Relaxed structures from a DFT study of interstitial F in Al8SbAs7 (F-43m)

They can include metastable forms and reference structures, such as a clean host or a free molecule. Learned potentials proposed many of the starting structures, and made any amorphous part.

A periodic cell (Al32As28FSb4, charge -1), relaxed in r2SCAN with forces of up to 0.13 eV/Å left:
65
Lattice="0 11.485 0 -11.485 0 0 0 0 11.485" pbc="T T T"
Sb -0.003 0.009 0.004
As -8.611 8.621 0.032
Al -4.298 1.418 1.424
Al -1.418 4.3 1.419
Al -10.033 7.159 1.424
Al -7.154 10.039 1.428
Al -9.978 1.498 1.496
Al -7.197 4.246 1.462
Al -4.244 7.207 1.463
Al -1.494 9.983 1.497
As -8.598 5.713 2.846
As -11.478 8.594 2.845
As -8.59 11.482 2.847
As -11.478 2.877 2.877
As -5.726 2.85 2.865
As -2.857 5.722 2.858
As -5.709 8.604 2.851
As -2.88 11.475 2.882
Al -1.462 7.208 4.244
Al -7.201 1.449 4.26
Al -1.422 1.418 4.301
Al -9.994 4.271 4.266
Al -4.296 4.29 4.298
Al -7.146 7.145 4.252
Al -10.046 10.045 4.252
Al -4.28 10.002 4.28
As -8.599 8.595 5.595
As -2.864 2.849 5.728
As -8.6 2.854 5.711
As -5.726 5.729 5.731
As -2.85 8.605 5.71
As -11.464 11.467 5.723
Sb -11.414 5.809 5.801
Sb -5.839 11.381 5.838
Al -10.039 1.434 7.156
Al -4.261 1.447 7.202
Al -1.461 4.244 7.198
Al -7.148 4.257 7.151
Al -4.25 7.147 7.15
Al -1.427 10.037 7.157
Al -9.837 7.33 7.322
Al -7.369 9.8 7.37
F -8.489 8.528 8.489
As -8.616 0.052 8.618
As -11.478 2.854 8.594
As -5.709 2.854 8.602
As -8.598 5.612 8.599
As -2.845 5.71 8.599
As -5.592 8.598 8.604
As -0.029 8.619 8.61
As -2.845 11.482 8.592
Al -7.327 7.337 9.834
Al -7.155 1.434 10.041
Al -1.494 1.499 9.979
Al -10.044 4.26 10.047
Al -4.267 4.272 9.997
Al -1.425 7.16 10.033
Al -9.979 9.991 9.981
Al -4.248 10.046 10.05
Sb -5.805 5.812 11.413
As -8.592 2.853 11.481
As -2.876 2.878 11.479
As -11.465 5.728 11.464
As -2.842 8.593 11.482
As -5.72 11.469 11.466

A periodic cell (Al32As28FSb4, charge +1), relaxed in r2SCAN with forces of up to 0.25 eV/Å left:
65
Lattice="0 11.485 0 -11.485 0 0 0 0 11.485" pbc="T T T"
As -5.715 0.022 0.029
Sb 0 0.02 0.008
As -2.842 2.889 0.016
As -11.461 5.768 0.026
As -8.592 8.644 0.017
As -2.854 8.628 0.007
Sb -5.771 5.725 0.07
Al -4.258 1.443 1.441
Al -1.425 4.337 1.435
Al -10.047 7.232 1.437
Al -7.148 10.065 1.443
Al -9.96 1.513 1.5
Al -4.233 7.247 1.493
Al -1.485 9.999 1.51
Al -7.273 4.213 1.62
As -2.837 0.027 2.894
As -5.599 2.905 2.893
As -0.057 2.886 2.893
As -2.853 5.766 2.884
As -8.589 5.904 2.897
As -5.719 8.642 2.89
As -11.459 8.654 2.89
As -8.615 11.445 2.879
F -8.519 2.974 3.046
Al -7.36 1.682 4.1
Al -9.727 4.071 4.066
Al -1.444 7.234 4.218
Al -4.234 10.031 4.237
Al -10.033 10.063 4.344
Al -1.426 1.447 4.354
Al -4.252 4.342 4.354
Al -7.136 7.238 4.36
Sb -5.808 0.111 5.704
Sb -11.386 5.694 5.705
As -11.46 0.021 5.765
As -2.838 2.898 5.778
As -5.725 5.759 5.766
As -2.852 8.623 5.763
As -8.58 8.66 5.776
As -8.605 2.889 5.964
Al -4.242 1.514 7.228
Al -9.927 7.232 7.226
Al -4.296 7.184 7.19
Al -1.409 10.067 7.174
Al -10.072 1.414 7.264
Al -1.447 4.268 7.251
Al -7.115 4.356 7.264
Al -7.202 10.039 7.257
As -2.839 5.776 8.624
As -11.48 8.61 8.61
As -5.704 8.645 8.625
As -2.873 11.482 8.607
As -8.582 0.024 8.66
As -11.468 2.899 8.66
As -5.7 2.887 8.664
As -8.591 5.775 8.665
Al -1.502 1.505 9.966
Al -4.215 4.284 10.013
Al -7.192 7.263 10.008
Al -9.959 9.985 9.974
Al -7.146 1.457 10.087
Al -10.031 4.332 10.082
Al -1.41 7.187 10.075
Al -4.293 10.072 10.075
As -8.592 2.898 11.479

A periodic cell (Al32As28FSb4, atomic moments summing to 0.5 μB), relaxed in r2SCAN with forces of up to 0.18 eV/Å left:
65
Lattice="0 11.485 0 -11.485 0 0 0 0 11.485" pbc="T T T"
As -5.715 0.023 0.027
As -2.842 2.893 0.014
As -11.461 5.768 0.026
As -8.587 8.645 0.015
As -2.857 8.627 0.011
Sb -5.769 5.716 0.062
Al -4.257 1.446 1.443
Al -1.425 4.336 1.444
Al -10.043 7.234 1.439
Al -7.149 10.065 1.45
Al -9.977 1.506 1.503
Al -4.243 7.242 1.496
Al -1.481 10.004 1.51
Al -7.279 4.212 1.616
As -2.838 0.022 2.893
As -5.606 2.904 2.889
As -0.049 2.876 2.878
As -2.849 5.771 2.887
As -8.582 5.895 2.887
As -5.712 8.641 2.89
As -11.462 8.65 2.893
As -8.61 11.45 2.879
F -8.534 2.974 3.063
Al -7.362 1.691 4.123
Al -9.748 4.084 4.086
Al -1.441 7.232 4.248
Al -1.425 1.451 4.346
Al -4.253 4.342 4.35
Al -4.237 10.033 4.255
Al -10.03 10.064 4.342
Al -7.139 7.237 4.352
Sb -5.801 0.106 5.689
Sb -11.367 5.671 5.674
As -11.459 0.025 5.767
As -2.837 2.898 5.779
As -5.722 5.763 5.765
As -2.846 8.627 5.762
As -8.584 8.652 5.778
As -8.592 2.891 5.954
Al -4.25 1.511 7.228
Al -1.437 4.283 7.24
Al -9.956 7.221 7.22
Al -4.289 7.192 7.194
Al -7.197 10.043 7.247
Al -1.409 10.068 7.184
Al -10.061 1.424 7.262
Al -7.12 4.357 7.263
As -2.87 0.005 8.609
As -2.836 5.773 8.622
As -11.471 8.606 8.605
As -5.709 8.644 8.626
As -8.582 0.018 8.656
As -11.469 2.9 8.655
As -5.699 2.888 8.659
As -8.591 5.78 8.659
Al -1.497 1.51 9.982
Al -4.219 4.286 10.019
Al -7.195 7.261 10.02
Al -9.966 9.985 9.982
Al -7.15 1.459 10.082
Al -10.028 4.332 10.079
Al -1.41 7.191 10.073
Al -4.292 10.072 10.075
Sb -11.478 0.009 11.48
As -8.598 2.889 11.48

A periodic cell (Al32As28FSb4, charge +1), relaxed in r2SCAN with forces of up to 0.49 eV/Å left:
65
Lattice="0 11.485 0 -11.485 0 0 0 0 11.485" pbc="T T T"
As -11.437 5.73 0.007
As -2.889 2.969 0.053
As -2.845 8.484 0.067
Al -4.301 1.437 1.435
Al -10.094 1.476 1.353
Al -10.026 7.177 1.427
Al -7.147 10.046 1.415
Al -7.25 4.238 1.452
Al -1.415 4.37 1.471
Al -4.277 7.161 1.515
Al -1.522 9.929 1.531
As -8.71 11.47 2.734
As -0.017 2.837 2.825
As -5.734 2.897 2.835
As -8.593 5.742 2.85
As -2.865 0.002 2.86
As -2.86 5.768 2.91
As -11.458 8.611 2.874
As -5.723 8.601 2.862
Al -7.364 1.55 4.084
Al -9.998 4.239 4.189
Al -4.243 10.003 4.245
Al -1.433 1.416 4.301
Al -4.303 4.332 4.292
Al -7.156 7.171 4.297
Al -1.504 7.295 4.28
Al -10.04 10.054 4.3
Sb -5.936 11.479 5.52
As -11.455 0.012 5.745
As -8.609 2.902 5.709
As -2.864 2.891 5.695
Sb -0.002 5.729 5.678
As -5.707 5.766 5.736
As -8.59 8.608 5.718
As -2.84 8.708 5.811
Al -4.508 1.596 6.919
Al -10.006 1.436 7.144
Al -7.14 4.318 7.144
Al -1.495 4.273 7.199
Al -9.923 7.147 7.163
Al -4.274 7.202 7.171
Al -7.208 9.999 7.212
Al -1.235 9.99 7.245
F -3.664 0.199 7.577
As -5.732 2.855 8.584
As -11.378 2.97 8.552
As -8.521 5.761 8.586
As -2.849 5.754 8.597
As -11.369 8.47 8.598
As -5.645 8.695 8.604
As -8.59 11.483 8.589
As -2.287 11.257 9.17
Al -9.927 9.928 9.929
Al -7.151 1.407 10.026
Al -1.405 1.823 10.03
Al -4.247 4.27 9.95
Al -9.969 4.37 10.032
Al -7.168 7.294 9.958
Al -1.388 7.128 10.06
Al -4.22 9.986 10.206
Sb -0.142 11.34 11.312
As -8.618 2.837 11.435
Sb -5.758 5.728 11.448
As -5.705 0.008 11.483
As -8.577 8.613 11.479

A periodic cell (Al32As28FSb4, charge +1), relaxed in r2SCAN with forces of up to 0.29 eV/Å left:
65
Lattice="0 11.485 0 -11.485 0 0 0 0 11.485" pbc="T T T"
Al -7.481 10.338 1.182
Al -4.327 1.433 1.422
Al -10.078 1.584 1.435
Al -1.438 4.309 1.409
Al -4.116 7.136 1.376
Al -10.06 7.185 1.424
Al -7.235 4.252 1.477
Al -1.468 10.005 1.469
F -6.582 9.422 2.391
As -8.745 0.12 2.841
As -5.736 2.882 2.85
As -2.862 11.48 2.843
As -0.037 2.91 2.873
As -2.844 5.716 2.913
As -8.602 5.753 2.854
As -11.477 8.621 2.854
As -5.293 8.153 3.258
Al -7.247 1.506 4.2
Al -9.982 4.248 4.241
Al -1.431 1.425 4.297
Al -4.309 4.27 4.325
Al -1.445 7.232 4.257
Al -10.06 10.059 4.283
Al -7.193 7.018 4.439
Al -4.083 9.996 4.353
As -2.865 2.845 5.732
As -8.605 2.861 5.73
Sb -11.467 5.725 5.742
As -8.595 8.616 5.702
As -11.482 11.482 5.726
Sb -5.762 11.453 5.664
As -5.71 5.659 5.819
As -2.783 8.566 5.823
Al -10.058 1.434 7.154
Al -4.276 1.466 7.192
Al -1.494 4.238 7.225
Al -7.195 4.271 7.203
Al -4.294 7.147 7.207
Al -9.98 7.237 7.209
Al -7.229 9.991 7.211
Al -1.402 10.076 7.2
As -8.609 0.008 8.577
As -2.891 0.002 8.593
As -11.479 2.873 8.599
As -5.745 2.854 8.589
As -8.612 5.749 8.601
As -2.856 5.728 8.626
As -11.484 8.605 8.585
As -5.733 8.62 8.587
Al -10.027 10.014 9.93
Al -7.188 1.461 10.005
Al -1.522 1.512 9.964
Al -4.267 4.242 9.976
Al -10.064 4.328 10.033
Al -1.418 7.176 10.035
Al -7.24 7.264 9.959
Al -4.331 10.062 10.025
Sb -0.017 0.022 11.437
As -5.756 0.05 11.425
As -8.677 8.622 11.417
As -2.846 8.649 11.443
As -8.617 2.899 11.45
As -2.892 2.878 11.484
Sb -5.769 5.758 11.457
As -0.003 5.751 11.481

A periodic cell (Al32As28FSb4, charge -1), relaxed in r2SCAN with forces of up to 0.12 eV/Å left:
65
Lattice="0 11.485 0 -11.485 0 0 0 0 11.485" pbc="T T T"
As -5.713 0.029 0.022
As -2.836 2.902 0.005
As -11.452 5.766 0.016
As -8.585 8.637 0.003
As -2.862 8.619 0.02
Sb -11.438 0.057 0.054
Sb -5.844 5.649 0.143
Al -4.235 1.444 1.446
Al -1.414 4.336 1.449
Al -10.031 7.226 1.447
Al -7.139 10.048 1.443
Al -9.888 1.579 1.549
Al -4.263 7.215 1.489
Al -1.468 10.009 1.501
Al -7.38 4.074 1.695
F -8.453 2.912 2.813
As -2.832 0.008 2.896
As -5.571 2.891 2.901
As -0.013 2.902 2.886
As -2.834 5.781 2.885
As -8.603 5.86 2.903
As -11.465 8.642 2.891
As -5.699 8.636 2.888
As -8.589 11.43 2.874
Al -7.294 1.626 4.141
Al -9.926 4.252 4.234
Al -1.408 1.457 4.325
Al -4.234 4.346 4.346
Al -7.143 7.223 4.335
Al -1.469 7.269 4.275
Al -4.244 10.038 4.285
Al -10.025 10.059 4.33
Sb -5.785 0.086 5.703
Sb -11.453 5.753 5.749
As -11.452 0.024 5.758
As -8.594 2.902 5.822
As -2.828 2.891 5.773
As -5.713 5.765 5.76
As -8.583 8.643 5.769
As -2.858 8.646 5.772
Al -10.024 1.451 7.207
Al -4.238 1.503 7.23
Al -7.145 4.333 7.212
Al -4.288 7.196 7.204
Al -9.972 7.265 7.249
Al -7.185 10.02 7.246
Al -1.407 10.078 7.192
Al -1.474 4.283 7.269
As -8.586 0.007 8.624
As -2.853 0.016 8.625
As -11.467 2.892 8.626
As -5.697 2.897 8.627
As -8.582 5.782 8.623
As -11.47 8.64 8.637
As -5.714 8.626 8.649
As -2.867 5.765 8.657
Al -7.137 1.442 10.031
Al -1.465 1.508 10.008
Al -10.034 4.344 10.031
Al -7.186 7.22 10.047
Al -9.978 10.027 10.02
Al -4.27 4.297 10.059
Al -1.414 7.195 10.076
Al -4.285 10.071 10.077
As -8.596 2.884 11.379

A periodic cell (Al32As28FSb4, charge -1), relaxed in r2SCAN:
65
Lattice="0 11.485 0 -11.485 0 0 0 0 11.485" pbc="T T T"
As -8.61 2.872 0.014
As -2.875 2.875 0.006
As -11.483 5.741 0.001
As -2.867 8.613 0.015
As -5.742 11.483 0.003
As -8.614 8.618 0.092
Al -4.31 1.434 1.438
Al -1.435 4.308 1.436
Al -10.003 1.486 1.485
Al -7.212 4.269 1.472
Al -10.059 7.168 1.459
Al -4.265 7.22 1.477
Al -1.479 10.012 1.479
Al -7.169 10.058 1.463
As -8.614 0.014 2.872
As -2.874 0.003 2.875
As -5.742 2.871 2.872
As -0.004 2.875 2.876
As -8.611 5.728 2.868
As -2.873 5.739 2.871
As -5.727 8.612 2.873
As -0.014 8.614 2.869
Al -1.437 1.433 4.31
Al -7.222 1.477 4.266
Al -10.006 4.267 4.267
Al -4.309 4.304 4.309
Al -7.169 7.165 4.284
Al -1.478 7.219 4.263
Al -4.266 10.005 4.268
Al -10.062 10.057 4.282
As -8.614 8.614 5.649
As -8.617 2.867 5.729
As -2.871 2.87 5.741
As -5.743 5.739 5.742
As -2.87 8.611 5.729
As -0.001 11.483 5.743
Sb -11.418 5.811 5.802
Sb -5.806 11.423 5.806
Al -10.061 1.452 7.172
Al -4.265 1.476 7.221
Al -7.167 4.273 7.166
Al -1.473 4.267 7.214
Al -4.283 7.164 7.169
Al -1.462 10.058 7.169
Al -9.877 7.339 7.348
Al -7.335 9.884 7.336
As -2.872 0.014 8.615
As -8.616 0.077 8.617
As -5.728 2.867 8.616
As -0.013 2.871 8.612
As -8.611 5.636 8.611
As -2.867 5.728 8.613
F -8.61 8.572 8.618
As -5.647 8.611 8.616
As -0.088 8.616 8.613
Al -7.354 7.346 9.875
Al -9.908 9.899 9.908
Al -1.485 1.485 10.005
Al -4.266 4.267 10.007
Al -7.171 1.453 10.061
Al -10.06 4.279 10.061
Al -1.456 7.168 10.059
Al -4.282 10.057 10.063
Sb -5.802 5.814 11.414
Sb -11.431 11.445 11.433

A periodic cell (Al32As28FSb4, charge +1), relaxed in r2SCAN with forces of up to 0.30 eV/Å left:
65
Lattice="0 11.485 0 -11.485 0 0 0 0 11.485" pbc="T T T"
As -2.882 2.848 0.005
As -8.61 2.87 0.031
As -11.476 5.734 0.013
As -8.612 8.604 0.026
As -5.727 11.469 0.001
Sb 0.001 11.473 0.091
Al -4.321 1.417 1.439
Al -1.417 4.279 1.422
Al -4.189 7.107 1.386
Al -10.053 7.169 1.448
Al -7.138 10.022 1.428
Al -9.938 1.46 1.542
Al -7.235 4.247 1.523
Al -1.504 9.977 1.536
As -5.726 8.441 2.713
As -2.899 0.001 2.907
As -11.481 2.845 2.865
As -5.721 2.87 2.896
As -2.834 5.708 2.87
As -8.617 5.75 2.887
As -11.463 8.617 2.898
As -8.527 11.458 2.928
Al -4.152 9.743 4.034
Al -10.05 4.285 4.233
Al -1.403 1.412 4.319
Al -7.3 1.618 4.281
Al -4.295 4.316 4.315
Al -7.148 7.164 4.306
Al -1.481 7.229 4.255
Al -10.024 10.052 4.333
F -5.538 10.374 4.898
As -2.795 2.912 5.722
As -5.73 5.737 5.742
As -8.706 2.944 5.773
Sb -11.471 5.782 5.763
As -8.549 8.649 5.753
As -2.866 8.608 5.756
As -11.462 11.477 5.751
Sb -6.042 0.451 6.25
Al -10.086 1.44 7.21
Al -7.196 4.339 7.162
Al -9.943 7.25 7.24
Al -4.318 7.169 7.175
Al -1.391 10.033 7.17
Al -4.006 1.544 7.307
Al -1.456 4.284 7.26
Al -7.348 9.995 7.421
As -5.8 2.798 8.558
As -0.001 2.881 8.648
As -8.603 5.739 8.633
As -2.886 5.739 8.619
As -11.479 8.586 8.614
As -5.73 8.617 8.632
As -8.734 0.014 8.739
As -2.785 11.437 8.664
Al -4.247 4.186 9.947
Al -1.446 1.48 10.049
Al -7.232 7.231 10.011
Al -7.204 1.407 10.106
Al -10.044 4.308 10.076
Al -1.421 7.152 10.055
Al -10.065 9.95 10.073
Al -4.295 10.038 10.069
Sb -5.75 5.657 11.426
As -2.843 8.602 11.477

A periodic cell (Al64As56FSb8, charge +1), relaxed in r2SCAN with forces of up to 0.11 eV/Å left:
129
Lattice="-11.485 0 11.485 0 11.485 11.485 -11.485 11.485 0" pbc="T T T"
As -2.876 0.012 2.871
As -5.735 2.865 2.881
As -0.053 2.915 2.887
As -2.85 5.713 2.939
As -8.602 5.755 2.87
As -5.296 8.17 3.273
Al -4.307 4.255 4.348
Al -10.073 10.062 4.285
Al -12.917 12.908 4.317
Al -7.185 7.01 4.459
Sb -5.744 0.002 5.744
As -14.362 8.622 5.745
As -8.594 8.621 5.702
As -11.48 11.478 5.749
Sb -5.766 11.451 5.69
As -8.605 14.346 5.747
As -8.62 2.876 5.752
As -5.698 5.652 5.847
As -14.34 14.331 5.768
Sb -11.458 17.206 5.77
As -2.782 8.557 5.85
Al -7.194 4.271 7.23
Al -4.29 7.148 7.243
Al -9.992 7.245 7.211
Al -7.227 9.977 7.238
Al -12.919 10.052 7.174
Al -10.045 12.91 7.176
Al -15.735 12.964 7.253
Al -12.964 15.719 7.257
As -8.629 5.753 8.608
As -11.479 8.617 8.6
As -5.735 8.609 8.621
As -14.353 11.47 8.628
As -8.601 11.481 8.608
As -2.896 11.487 8.602
As -17.224 14.348 8.63
As -11.464 14.342 8.629
As -5.752 14.347 8.594
As -8.608 17.221 8.625
As -11.493 20.086 8.623
As -14.332 17.205 8.652
Al -10.077 4.334 10.038
Al -12.91 7.18 10.026
Al -7.243 7.236 9.995
Al -9.981 9.986 9.987
Al -15.822 10.056 10.034
Al -7.168 12.915 10.048
Al -18.686 12.953 10.025
Al -12.975 12.973 10.001
Al -15.73 15.719 10.016
Al -4.315 10.059 10.057
Al -10.046 15.795 10.065
Al -12.907 18.656 10.077
As -17.244 11.533 11.44
As -8.678 20.114 11.436
As -8.638 2.901 11.462
Sb -5.745 5.743 11.483
As -11.502 5.758 11.484
As -14.34 8.642 11.455
As -8.613 8.613 11.496
As -2.877 8.614 11.477
Sb -11.472 11.48 11.484
As -5.747 11.486 11.487
As -14.352 14.338 11.508
As -8.6 14.352 11.482
As -2.897 14.375 11.488
As -11.473 17.222 11.504
Sb -5.777 17.231 11.472
Al -18.955 10.332 12.69
Al -12.928 4.317 12.904
Al -15.601 7.126 12.876
Al -10.055 7.176 12.915
Al -7.176 10.055 12.919
Al -15.815 12.922 12.927
Al -4.316 12.917 12.915
Al -21.575 13.074 12.939
Al -12.919 15.795 12.925
Al -10.065 18.68 12.926
Al -12.956 9.989 12.982
Al -9.981 12.977 12.981
Al -18.736 15.745 12.97
Al -7.231 15.722 12.993
Al -15.738 18.725 12.98
Al -12.994 21.486 12.972
F -18.061 9.427 13.902
As -14.349 11.48 14.348
As -20.232 11.601 14.331
As -17.232 14.367 14.348
As -8.62 5.752 14.355
As -11.472 8.613 14.363
As -5.753 8.615 14.355
As -8.612 11.477 14.362
As -11.485 14.352 14.351
As -14.363 17.221 14.353
As -11.496 20.106 14.35
Al -18.736 12.992 15.697
Al -7.244 12.979 15.742
Al -21.465 15.73 15.733
Al -9.997 15.735 15.734
Al -12.992 18.725 15.73
Al -15.739 21.479 15.728
Al -12.924 7.23 15.763
Al -10.053 10.061 15.803
Al -12.912 12.926 15.794
Al -15.803 15.804 15.792
Al -18.663 18.664 15.792
Al -15.554 10.001 15.874
As -8.619 8.614 17.219
As -11.495 11.486 17.23
As -14.368 14.353 17.208
As -17.236 17.231 17.221
Sb -11.493 17.23 17.218
Al -15.801 18.664 18.645
Al -12.884 10.069 18.709
Al -10.071 12.931 18.653
Al -15.754 12.967 18.685
Al -12.996 15.739 18.709
Al -18.661 15.801 18.655
Al -21.464 18.727 18.733
Al -18.735 21.486 18.712
As -8.63 11.502 20.087
As -11.5 14.37 20.091
As -14.367 17.239 20.09
As -17.231 20.105 20.082
Al -21.523 21.502 21.439
Al -13.013 13.002 21.458
Al -15.75 15.739 21.454
Al -18.73 18.754 21.458
Sb -11.522 11.504 22.95

A periodic cell (Al32As28FSb4, charge -1), relaxed in r2SCAN with forces of up to 0.17 eV/Å left:
65
Lattice="0 11.485 0 -11.485 0 0 0 0 11.485" pbc="T T T"
As -8.604 2.897 0.004
As -2.851 8.631 0.006
As -8.607 8.653 0.092
Al -4.308 1.456 1.425
Al -1.427 4.337 1.421
Al -10.048 7.194 1.448
Al -4.276 7.239 1.448
Al -9.998 1.501 1.468
Al -7.204 4.286 1.468
Al -1.484 10.028 1.488
Al -7.157 10.084 1.461
As -2.884 5.759 2.845
As -8.604 0.04 2.867
As -2.881 0.026 2.873
As -5.737 2.884 2.869
As -0.004 2.886 2.854
As -8.6 5.754 2.857
As -11.483 8.64 2.862
As -5.715 8.637 2.868
Al -9.989 4.271 4.23
Al -1.496 7.256 4.222
Al -7.205 1.484 4.277
Al -1.434 1.452 4.302
Al -4.307 4.325 4.3
Al -7.16 7.189 4.279
Al -4.276 10.041 4.281
Al -10.045 10.078 4.283
As -11.474 0.024 5.731
As -8.602 2.9 5.719
As -2.891 2.867 5.732
As -5.729 5.767 5.736
Sb -0.007 5.76 5.729
As -8.626 8.607 5.659
As -2.849 8.645 5.718
Sb -5.86 11.387 5.843
Al -10.055 1.489 7.154
Al -4.29 1.465 7.206
Al -7.161 4.309 7.162
Al -1.501 4.25 7.22
Al -4.248 7.182 7.151
Al -9.968 7.259 7.236
Al -1.43 10.075 7.168
Al -7.377 9.821 7.413
As -2.851 0.041 8.6
As -8.619 0.135 8.604
As -11.482 2.9 8.606
As -5.719 2.895 8.604
As -8.613 5.696 8.587
As -2.849 5.752 8.609
As -5.575 8.637 8.605
As -0.025 8.635 8.595
F -8.451 8.682 8.657
Al -7.342 7.418 9.841
Al -9.893 9.966 9.921
Al -1.481 1.523 9.992
Al -10.041 4.318 10.047
Al -4.266 4.301 10
Al -1.426 7.202 10.041
Al -7.162 1.483 10.051
Al -4.25 10.092 10.063
Sb -5.829 5.841 11.388
Sb -11.455 11.47 11.432
As -5.734 0.018 11.472
As -2.874 2.906 11.482
As -11.471 5.769 11.474

A periodic cell (Al32As28FSb4, charge -1), relaxed in r2SCAN with forces of up to 0.17 eV/Å left:
65
Lattice="0 11.485 0 -11.485 0 0 0 0 11.485" pbc="T T T"
As -8.62 2.861 0.011
Sb -5.763 5.73 0.036
As -8.67 8.577 0.047
As -2.902 8.6 0.018
As -5.794 11.459 0.023
Sb -0.027 11.476 0.046
As -0.131 5.635 0.129
Al -9.942 1.448 1.508
Al -4.334 1.407 1.459
Al -7.261 4.235 1.532
Al -10.129 7.111 1.459
Al -4.282 7.243 1.528
Al -7.211 10.018 1.463
Al -1.52 9.955 1.525
Al -1.615 4.073 1.698
As -11.305 2.854 2.909
As -5.776 2.857 2.902
F -2.621 2.875 2.922
As -8.62 5.756 2.905
As -2.924 5.799 2.934
As -5.782 8.603 2.908
As -0.014 8.599 2.91
As -8.617 11.44 2.917
As -2.926 11.41 2.879
Al -1.611 1.638 4.13
Al -7.256 1.481 4.286
Al -9.943 4.258 4.315
Al -4.318 4.292 4.343
Al -1.521 7.243 4.297
Al -4.281 9.964 4.29
Al -7.206 7.176 4.354
Al -10.122 10.076 4.365
As -0.117 0.065 5.699
As -8.62 2.847 5.809
As -2.924 2.882 5.847
As -5.786 5.734 5.783
Sb -0.029 5.718 5.772
As -8.664 8.612 5.775
As -2.903 8.603 5.796
Sb -5.764 11.466 5.781
Al -10.125 1.4 7.174
Al -7.208 4.302 7.228
Al -4.347 7.158 7.21
Al -1.444 10.063 7.182
Al -4.284 1.474 7.291
Al -1.519 4.24 7.297
Al -10.034 7.221 7.278
Al -7.276 9.98 7.269
As -5.78 8.597 8.649
As -8.665 11.476 8.635
As -2.899 11.453 8.645
As -5.782 2.86 8.651
As -0.014 2.856 8.653
As -8.668 5.719 8.67
As -2.9 5.746 8.652
As -0.047 8.596 8.656
Al -1.521 1.468 10.009
Al -4.279 4.236 10.013
Al -7.278 7.215 10.035
Al -10.031 9.972 10.029
Al -7.21 1.413 10.071
Al -10.126 4.306 10.137
Al -1.45 7.125 10.125
Al -4.346 10.037 10.085
As -2.923 2.827 11.462

A periodic cell (Al64As56FSb8, atomic moments summing to 0.5 μB), relaxed in r2SCAN:
129
Lattice="-11.485 0 11.485 0 11.485 11.485 -11.485 11.485 0" pbc="T T T"
As -2.875 2.87 0.008
Sb -5.742 5.748 0.006
As -8.622 8.621 0.01
As -5.739 2.876 2.876
As -0.078 2.858 2.861
As -2.883 5.746 2.877
As -8.62 5.755 2.873
As -11.49 8.621 2.873
As -5.76 8.619 2.878
As -8.641 11.434 2.86
Al -4.316 4.318 4.316
Al -7.184 7.181 4.316
Al -10.06 10.048 4.315
Al -12.936 12.909 4.316
Sb -5.745 0.004 5.747
As -2.884 2.868 5.741
Sb -11.488 5.747 5.746
As -5.75 5.748 5.745
As -8.62 8.618 5.745
As -2.877 8.615 5.74
As -8.62 2.876 5.755
As -14.355 8.618 5.754
As -11.489 11.489 5.754
As -8.619 14.363 5.924
Al -7.183 4.321 7.178
Al -9.991 7.239 7.241
Al -4.314 7.181 7.168
Al -7.217 10.02 7.201
Al -12.919 10.057 7.184
Al -10.067 12.897 7.23
Al -15.741 12.983 7.248
Al -12.947 15.716 7.204
As -8.62 0.011 8.621
As -11.485 2.877 8.622
As -5.76 2.877 8.617
As -8.62 5.744 8.621
As -2.861 5.745 8.592
As -14.356 5.75 8.624
As -17.224 8.621 8.625
As -11.489 8.617 8.622
As -5.743 8.624 8.597
As -0.011 8.596 8.588
As -14.359 11.488 8.623
As -8.604 11.476 8.628
As -2.896 11.483 8.592
As -11.489 14.358 8.635
As -5.735 14.353 8.631
As -8.615 17.241 8.638
Al -7.23 7.24 9.99
Al -9.986 9.991 9.996
Al -4.316 10.053 10.042
Al -12.987 12.986 10.003
Al -15.741 15.731 9.992
Al -12.92 18.659 10.046
Al -10.056 4.315 10.056
Al -12.92 7.182 10.06
Al -15.798 10.061 10.062
Al -18.668 12.923 10.06
Al -7.175 12.92 10.06
Al -10.057 15.805 10.063
As -8.63 2.869 11.459
As -11.489 5.751 11.494
As -14.359 8.622 11.492
As -8.608 8.627 11.487
As -2.886 8.605 11.471
As -17.228 11.493 11.493
Sb -11.488 11.489 11.492
As -5.741 11.485 11.485
Sb -0.021 11.478 11.465
As -14.353 14.37 11.493
As -8.616 14.362 11.484
Sb -17.271 17.204 11.51
As -11.491 17.237 11.489
Al -12.937 4.319 12.919
Al -10.067 7.216 12.907
Al -18.668 10.054 12.921
Al -7.174 10.063 12.921
Al -15.773 12.919 12.917
Al -4.316 12.92 12.918
Al -12.917 15.808 12.923
Al -10.061 18.668 12.92
Al -15.74 7.247 12.991
Al -12.988 9.999 12.993
Al -21.491 12.969 12.98
Al -9.994 12.985 12.984
Al -7.239 15.738 12.984
Al -15.75 18.707 12.972
Al -12.991 21.468 12.97
Al -18.787 15.662 13.076
As -8.609 5.874 14.357
As -11.489 8.632 14.362
As -5.737 8.628 14.355
As -14.358 11.495 14.373
As -8.617 11.485 14.363
As -2.88 11.487 14.353
As -17.125 14.375 14.355
As -11.496 14.362 14.361
As -14.351 17.238 14.36
F -20.041 14.434 14.541
Al -18.873 13.151 15.608
Al -21.262 15.529 15.569
Al -12.957 7.216 15.737
Al -15.767 10.014 15.749
Al -7.24 12.985 15.739
Al -9.994 15.736 15.736
Al -12.979 18.73 15.734
Al -15.73 21.478 15.736
Al -10.056 10.063 15.804
Al -12.918 12.925 15.806
Al -15.769 15.813 15.809
Al -18.641 18.701 15.817
Sb -17.322 11.575 17.136
Sb -22.888 17.153 17.142
As -8.614 8.631 17.237
As -11.49 11.49 17.237
As -14.355 14.359 17.236
As -17.228 17.234 17.24
Al -12.929 10.054 18.655
Al -10.06 12.923 18.666
Al -15.776 12.961 18.684
Al -12.98 15.732 18.73
Al -18.643 15.818 18.718
Al -21.476 18.689 18.691
Al -15.795 18.666 18.669
Al -18.725 21.484 18.736
Al -12.999 12.975 21.461
Al -15.729 15.728 21.484
Al -18.726 18.735 21.49
Al -21.484 21.461 21.462
